ZrHf3C2N2 in I4/mmm, tetragonal, neutral Hf vacancy (next to 2 C and 4 N), vs. pure elements, 32 atoms/cell / DFT-r2SCAN / formation energy E_f 4.54 eV
TiMoN2 in P-6, Bi substituting for Mo (site 1 of 3), 1 in 9 / DFT-PBE / length of lattice vector a 5.128 angstrom / lattice constant c 5.806 angstrom / average distance from the dopant site to its 6 nearest neighbors 2.364 angstrom / relative change in mean atomic volume 4.048 %
(10-10) MoVN2 surface in P-3m1, trigonal, film thickness 7.2 Å / DFT (LDA) / workfunction 4.81 eV
(100) Al2W surface in Cmmm, orthorhombic, film thickness 5.5 Å / DFT (LDA) / theoretical band gap 0.00 eV
Mg2SnSiN4 in I-4, Ge substituting for Si, 1 in 4 / DFT-PBE / length of lattice vector a 4.752 angstrom / lattice constant c 8.956 angstrom / average distance from the dopant site to its 4 nearest neighbors 1.885 angstrom / relative change in mean atomic volume 1.356 %
BN in P-6m2, hexagonal, two-dimensional (2D) nanosheet, 2-layer stack / vdW-DF-cx (remark: doubtful) / ionization energy 6.08 eV
CrCuS2 in R3m, rhombohedral, neutral Cu on the Cr site, 28-atom host supercell / DFT-r2SCAN / average displacement of first-nearest-neighbor atoms away from the defect site 0.026 angstrom / maximum change in position of a host atom 0.168 angstrom
(001) bcc K surface, film thickness 7.8 Å / DFT-r2SCAN (remark: doubtful) / average DOS within approximately ±0.2 eV of the Fermi level 0.856 states/eV per atom
K3CoF6 in Fm-3m / DFT-PBEsol / E_form -2.40 eV per atom
Ni2Co6SiGe3 in Pm, monoclinic / MACE-MPA-0 (machine-learned potential) / bulk elastic modulus 200 GPa
Cd2MgSe3 in P21, monoclinic, In on the Mg site, 1 out of 4 / DFT-r2SCAN / length of lattice vector a 4.332 angstrom / cell length b 7.057 angstrom / lattice constant c 11.45 angstrom / average distance from the dopant site to its 4 nearest neighbors 2.718 angstrom / relative change in mean atomic volume 2.360 %
Pt2SSe3 in P3m1, trigonal, neutral Se vacancy (site 2 of 3), vs. pure elements, 24 atoms/cell / PET-OMAD-S (machine-learned potential) (remark: doubtful: it includes the strain energy of another functional's geometry) / formation energy E_f 2.00 eV